With DFT (LDA), we obtain for TiMo2Zr6N3 in C2/m (remark: doubtful: it includes the strain energy of another functional's geometry) an energy of mixing from MoZr2N and TiZr2N in the Immm structure of -22.82 meV/atom.